* bixbyite In2O3 (Ia-3), substitutional Cu impurity at the In site (Cu_In), charge state +1, total spin 3/2, In site with CN = 6 (avg. In–O 2.18 Å), point group ≈ C1: r2SCAN on HSE06 geometries (remark: the ground state is unsure) total copper spin population 0.97 electrons, total indium spin population -0.03 electrons, total oxygen spin population 2.06 electrons
* H-H bond scission in adsorbed H2 to give 2 H* on Ru(0001) precovered by 11.8 O nm⁻², periodic surface cell of 1.02 square nanometres: rev-vdW-DF2 (remark: this method missed its lab check on clean surfaces' barriers; it binds differently on the clean surface) transition-state energy relative to that on the clean surface, both referenced to the gas phase 0.68 eV